At the r²SCAN+rVV10 level, La(001)/B-terminated ScB2(11−21) (aluminium diboride structure) shows a work of separation of 3.46 J/m², a Wad (capped at 2γ_metal) of 1.68 J/m², a wetting angle of 0 deg and a separation between the metal and substrate slabs of 1.74 angstrom.
At the r²SCAN+rVV10 level, Pm-3m Ni3Ge(111) on Fm-3m Cu(111) shows a work of separation of 3.82 J/m², a closest atomic contact across the interface of 2.50 angstrom and a contact potential difference V_CPD of 0.07 eV.
According to r²SCAN+rVV10, Fm-3m Cu(100) on I4mm Pb2ZrTiO6(110) [perovskite (100)] (remark: this method failed a lab check: work of separation) has a work of separation of 1.40 J/m².
At the r²SCAN+rVV10 level, a hexagonal CdS(10-10)/tetragonal Ba3In2O6(001) junction shows a work of separation of 0.75 J/m², a closest atomic contact across the interface of 2.20 angstrom and an interface dipole potential of 1.87 eV.
According to r²SCAN+rVV10, a tetragonal BaSrTi2O6(100) [perovskite (110)]/cubic ScPdSb(110) junction has a work of separation of 1.59 J/m², a closest atomic contact across the interface of 1.95 angstrom and an interface dipole potential of -0.26 eV.
At the r²SCAN+rVV10 level, P6/mmm TiB2(10-11) on Pm-3m FeNi3(110) shows a work of separation of 4.05 J/m², a closest atomic contact across the interface of 1.87 angstrom and a contact potential difference V_CPD of 0.15 eV.
At the r²SCAN+rVV10 level, a cubic RuAl(110)/tetragonal InGaAs2(100) [zincblende (110)] junction (remark: this method failed a lab check: work of separation) shows a work of separation of 2.28 J/m².
At the r²SCAN+rVV10 level, a tetragonal SnO(001)/rhombohedral La2GeI2(0001) junction shows a work of separation of 0.21 J/m², a closest atomic contact across the interface of 4.05 angstrom and an interface dipole potential of -0.30 eV.
At the r²SCAN+rVV10 level, Pm-3n Mo3Ga(110) on R-3m KLuS2(10-14) (remark: this method failed a lab check: work of separation) shows a work of separation of 1.76 J/m².
According to r²SCAN+rVV10, TiAl(101)/Ti-terminated Ti3AlC2(0001) (312 MAX structure) has a work of separation of 4.02 J/m², a Wad (capped at 2γ_metal) of 4.02 J/m², a wetting angle of 15 deg and a separation between the metal and substrate slabs of 2.48 angstrom.
At the r²SCAN+rVV10 level, P6/mmm NdGa2(10-12) on R-3c AlF3(11-20) (remark: this method failed a lab check: work of separation) shows a work of separation of 0.72 J/m².
At the r²SCAN+rVV10 level, an orthorhombic Nb3B4(101)/bixbyite Lu2O3(110) junction (remark: this method failed a lab check: work of separation) shows a work of separation of 2.20 J/m².
According to r²SCAN+rVV10, a cubic LaH2(111)/corundum-type Mg4Nb2O9(0001) junction (remark: this method failed a lab check: work of separation) has a work of separation of 1.64 J/m².
At the r²SCAN+rVV10 level, Cr(110)/TaN-terminated TaN(11−21) (ε-TaN structure) shows a work of separation of 3.49 J/m², a Wad (capped at 2γ_metal) of 3.49 J/m², a wetting angle of 84 deg and a separation between the metal and substrate slabs of 2.07 angstrom.
According to r²SCAN+rVV10, a rhombohedral BaTiO3(11-20)/monoclinic Cu2SiSe3(010) junction has a work of separation of 1.46 J/m², a closest atomic contact across the interface of 1.65 angstrom and an interface dipole potential of -1.11 eV.
At the r²SCAN+rVV10 level, a tetragonal SnO(001)/scheelite-type CaZnF4(001) junction shows a work of separation of 0.51 J/m², a closest atomic contact across the interface of 3.14 angstrom and an interface dipole potential of -0.10 eV.
At the r²SCAN+rVV10 level, Pm-3m YZn(110) on P-4m2 AlInAs2(100) [zincblende (110)] (remark: this method failed a lab check: work of separation) shows a work of separation of 1.78 J/m².
At the r²SCAN+rVV10 level, Cu(001)/YF3(010) (β-YF3 structure) (remark: this method failed a lab check: a work of adhesion's change between two substrates) shows a work of separation of 0.44 J/m², a Wad (capped at 2γ_metal) of 0.44 J/m² and a wetting angle of 141 deg.
At the r²SCAN+rVV10 level, a cubic Ti2C(100)/tetragonal CaHCl(001) junction (remark: this method failed a lab check: work of separation) shows a work of separation of 0.36 J/m².
According to r²SCAN+rVV10, a cubic PbSe(110)/rhombohedral LaAlO3(11-20) junction has a work of separation of 0.62 J/m², a closest atomic contact across the interface of 2.47 angstrom and an interface dipole potential of -0.24 eV.
According to r²SCAN+rVV10, Pn-3m SiC2N4(110) on Pbam Ca2SnO4(101) has a work of separation of 1.50 J/m², a closest atomic contact across the interface of 1.60 angstrom and an interface dipole potential of 0.66 eV.
According to r²SCAN+rVV10, an orthorhombic WP2(010)/o-Zr3N4(101) junction (remark: this method failed a lab check: work of separation) has a work of separation of 1.51 J/m².
At the r²SCAN+rVV10 level, an orthorhombic Cu2SnTe3(010)/SiC(110) [F-43m] junction (remark: this method failed a lab check: work of separation) shows a work of separation of 1.65 J/m².
At the r²SCAN+rVV10 level, P63/mmc Nb2GaC(0001) on Pmn21 Cu2MgSiSe4(110) (remark: this method failed a lab check: work of separation) shows a work of separation of 2.53 J/m².
At the r²SCAN+rVV10 level, the AlO(OH) homobilayer shows a work of separation of 0.936 J/m², an interfacial shear stiffness of 150.7 GPa/nm and an interlayer gap d_gap (nucleus to nucleus) of 0.522 angstrom.
According to r²SCAN+rVV10, Al(111)/NiGe(210) (MnP structure) (remark: this method failed its lab check) has a work of separation of 2.11 J/m², a Wad (capped at 2γ_metal) of 2.06 J/m² and a wetting angle of 0 deg.
At the r²SCAN+rVV10 level, P-4m2 AlInP2(112) [zincblende (110)] on Pnma LaScO3(100) shows a work of separation of 1.65 J/m², a closest atomic contact across the interface of 1.78 angstrom and an interface dipole potential of 1.53 eV.
At the r²SCAN+rVV10 level, Fm-3m Co2MnSi(211) on Cmcm TiSi2(010) shows a work of separation of 3.50 J/m², a closest atomic contact across the interface of 2.18 angstrom and a contact potential difference V_CPD of 0.02 eV.
At the r²SCAN+rVV10 level, a hexagonal Ru(0001)/hexagonal Ta2GaC(0001) junction shows a work of separation of 6.12 J/m², a closest atomic contact across the interface of 2.53 angstrom and a contact potential difference V_CPD of 0.08 eV.
At the r²SCAN+rVV10 level, a cubic Fe(110)/tetragonal MgF2(100) junction (remark: this method failed a lab check: work of separation) shows a work of separation of 0.60 J/m².
At the r²SCAN+rVV10 level, a tetragonal PtS(110)/cubic CoCr2O4(111) junction shows a work of separation of 1.50 J/m², a closest atomic contact across the interface of 2.08 angstrom and an interface dipole potential of 0.43 eV.
At the r²SCAN+rVV10 level, an orthorhombic NiGe(001)/kesterite-type Cu2ZnSnS4(100) junction (remark: this method failed a lab check: work of separation) shows a work of separation of 1.28 J/m².